Computed values

[HSE] O_i near the SiO2/Si3N4 interface, on the amorphous SiO2 side of interface 1 at 5.8 Å, 1 O + 1 Si neighbours in the 0 state and 2 Si in the -2 state (remark: one site in one model; shallow levels aren't counted; the defect moves or rebonds away from this site; its depth differs with its charge): stable charge state at the VBM of amorphous Si3N4 = 0.00 e, stable charge state with the Fermi level at the conduction band minimum of a-Si3N4 = -2 e